According to MACE-MPA-0 (machine-learned potential), the (001) surface of Ti6C2O (P42/mnm) (4.6 Å film) has a γ_surf of 2.77 J/m^2.
At the r2SCAN meta-GGA level, the CoSrGe2(11-20) surface (R-3m) (thickness t = 6.0 Å) (remark: doubtful: the cell isn't fully relaxed) shows a γ_surf of 0.88 J/m^2.
According to HSE06 hybrid DFT, the AlPt6Ba2P(11-20) surface (R-3m) (thickness t = 6.5 Å) (remark: doubtful: it includes the strain energy of another functional's geometry) has a γ_surf of 1.06 J/m^2.
At the DFT-LDA level, the NiRhMo2(110) surface (Pmmm) (thickness t = 4.4 Å) (remark: doubtful: it includes the strain energy of another functional's geometry) shows a γ_surf of 2.72 J/m^2.
According to PET-MAD-S 1.6 (machine-learned potential), the SnPb2S3(001) surface (Immm) (thickness t = 12.4 Å) has a γ_surf of 0.25 J/m^2.
According to PET-MAD-S 1.6 (machine-learned potential), the Sn3InPt2Sr2(010) surface (Cm) (thickness t = 6.6 Å) has a γ_surf of 0.95 J/m^2.
According to HSE06 hybrid DFT, the PtZr2Ge(010) surface (P21/m) (thickness t = 3.9 Å) (remark: doubtful: it includes the strain energy of another functional's geometry) has a γ_surf of 1.93 J/m^2.
According to MACE-MPA-0 (machine-learned potential), the (100) surface of Ca2CuO2Cl2 (I4/mmm) (3.8 Å film) has a γ_surf of 0.56 J/m^2.
At the r2SCAN meta-GGA level, the SnPd2Sc2(0001) surface (R-3m) (thickness t = 9.8 Å) shows a γ_surf of 1.36 J/m^2.
According to r2SCAN+SOC, the (11-20) surface of Ti4InSnC2 (P-6m2) (7.8 Å film) (remark: doubtful: it includes the strain energy of another functional's geometry) has a γ_surf of 2.21 J/m^2.
At the BEEF-vdW level, the Cu2PdSc2(100) surface (P4/mbm) (thickness t = 13.7 Å) (remark: doubtful: it includes the strain energy of another functional's geometry) shows a γ_surf of 1.27 J/m^2.
At the HSE06 hybrid DFT level, the NbCoGe2(100) surface (P4/nmm) (thickness t = 3.7 Å) (remark: doubtful: it includes the strain energy of another functional's geometry) shows a γ_surf of 1.82 J/m^2.